[PBEsol+D3] Cl₃F (space group Cmc2₁, no. 36), at 8 gigapascals (remark: without LO-TO splitting): highest zone-center phonon frequency = 452 cm-1
[SOGGA] Sr₂CaSe₃ (space group P3̄m1, no. 164) (remark: without LO-TO splitting): highest zone-center phonon frequency = 231 cm-1